Computed values

| formula | symmetry | method | remark | E_mix (ref. CuHg2AlTe4 and CuHg2AlSe4, both Pmn21) [meV/atom] |
|---|---|---|---|---|
| CuHg2AlTe3Se | Pc | DFT-LDA | doubtful: it includes the strain energy of another functional's geometry | 11.92 |